DFT results

In₃Ga₂P₂Sb₃ [Cm, no. 8], neutral antisite Sb on the In sublattice (next to 4 Sb), 30 atoms per supercell / HSE06 / theoretical gap between the highest occupied and lowest unoccupied levels 0.000 eV